Calculated properties

r2SCAN meta-GGA gives ordered Mo0.5W1.5IrCu [C222, #21] a mean nearest-neighbour (NN) distance of molybdenum for a coordination number of 12 of 2.730 Å. r2SCAN meta-GGA gives ordered Ti2Mo0.5W0.5Al3 [C2/m, #12] a mean nearest-neighbour (NN) distance of molybdenum for a coordination number of 12 of 2.794 Å and a mean nearest-neighbour (NN) distance of tungsten for a coordination number of 12 of 2.794 Å.